DFT results

Within r2SCAN, the (11-20) surface of TiAlN2 (space group R-3m) (8.7 Å film) is found to have a mean distance to the nearest neighbour of 1.992 Å, a distance between the film's outermost nuclei of 7.204 Å and a shortest distance between two atoms of 1.950 Å.
The (110) surface of Ti3VCo4 (space group P4/mmm) (6.2 Å film) was studied in r2SCAN (remark: doubtful), where its mean distance to the nearest neighbour equals 2.472 Å, its distance between the film's outermost nuclei equals 4.359 Å and its shortest distance between two atoms equals 2.365 Å.
Within rev-vdW-DF2, a sheet of tolbachite (CuCl2) (space group C2/m) (5 layers) is found to have a mean distance to the nearest neighbour of 2.286 Å, a height between the outermost atoms of 25.49 Å and a mean spacing of the layers of 5.684 Å.
Within r2SCAN, the (11-20) surface of BaHfAs2 (space group P63/mmc) (6.0 Å film) is found to have a mean distance to the nearest neighbour of 2.783 Å, a distance between the film's outermost nuclei of 4.904 Å and a shortest distance between two atoms of 2.586 Å.
The (11-20) surface of ScTe (space group P63/mmc) (8.1 Å film) was studied in r2SCAN, where its mean distance to the nearest neighbour equals 2.833 Å, its distance between the film's outermost nuclei equals 6.794 Å and its shortest distance between two atoms equals 2.785 Å.
Within r2SCAN, L12 VPd$_3$(111) surface (11.1 Å film) is found to have a mean distance to the nearest neighbour of 2.657 Å, a distance between the film's outermost nuclei of 8.967 Å and a shortest distance between two atoms of 2.631 Å.
Hf$_4$RhCu(101) surface (space group P4/mmm) (12.2 Å film) was studied in r2SCAN, where its mean distance to the nearest neighbour equals 2.740 Å, its distance between the film's outermost nuclei equals 11.18 Å and its shortest distance between two atoms equals 2.576 Å.
The (001) surface of Mo5Al3 (space group I4/mcm) (11.1 Å film) was studied in r2SCAN, where its mean distance to the nearest neighbour equals 2.558 Å, its distance between the film's outermost nuclei equals 9.505 Å and its shortest distance between two atoms equals 2.491 Å.